Simulation summary

Bi2Te3 on MoSi2N4 by r²SCAN+rVV10 with HSE06 band edges (remark: this method failed a lab check: barrier for holes) -> barrier height for holes going from the bottom layer to the top layer -0.445 eV